{"formula": "FeNi6Pt12", "sg": "R-3", "xc": "r2SCAN meta-GGA", "average Bader charge of Fe [e]": 1.00, "average Bader charge of Ni [e]": 0.46, "average Bader charge of Pt [e]": -0.31}
{"formula": "AlVCl6", "sg": "C2/c", "xc": "r2SCAN+U+rVV10", "maximum integrated spin magnetization within an atomic sphere [μB]": 1.74}
{"formula": "Ta10Ga6B", "sg": "P-31m", "xc": "r2SCAN meta-GGA", "electronic DOS at the Fermi energy [per eV per atom]": 0.51}
{"formula": "CsAgPdF6", "sg": "P312", "xc": "r2SCAN meta-GGA", "EFG Vzz (F) [×10²¹ V/m²]": 20.6, "asymmetry parameter of the electric field gradient at F": 0.19}